(101)-oriented α-cristobalite SiO₂ with surface concentrations of 2.4 × 10¹⁴ OSi(CH3)3/cm² and 2.4 × 10¹⁴ OH/cm², S atom (bonded to C and Si of the surface) of reacted atomic S (turned into CH3S (with CH3 from the slab, on Si)), surface coverage 0.61 nm⁻² by PBEsol ΔSCF on r2SCAN+rVV10 geometries (remark: its lab check passed, but had no case like this; one of several forms of this termination; other products may be lower) → binding energy Eb of the sulfur 2p3/2 level with respect to the vacuum level of the surface without adsorbates (calibrated to one measured line) 167.23 eV